Computed values

AgCuS [Cmcm, orthorhombic] by r2SCAN meta-GGA → density-of-states mass of the electrons 1.019 mₑ, electron mass in the lightest direction 0.549 mₑ, electron mass in the heaviest direction 1.112 mₑ, electrons' distance to the next band at their edge 1.19 eV, density-of-states mass of the holes 0.742 mₑ, hole mass in the lightest direction 0.242 mₑ
CsHgCl3 [I4/mcm, tetragonal] by r²SCAN+rVV10 → density-of-states mass of the electrons 0.73 mₑ, electron mass in the lightest direction 0.53 mₑ, electron mass in the heaviest direction 0.70 mₑ, electrons' distance to the next band at their edge 4.67 eV, density-of-states mass of the holes 0.86 mₑ, hole mass in the lightest direction 0.55 mₑ